Computed values

LDA predicts that Tl3AsSeS2 (Cm) (remark: doubtful: it includes the strain energy of another functional's geometry) has an alloy formation enthalpy from the R3m parent compounds Tl$_3$AsSe$_3$ and Tl$_3$AsS$_3$ of 0.770 meV atom⁻¹.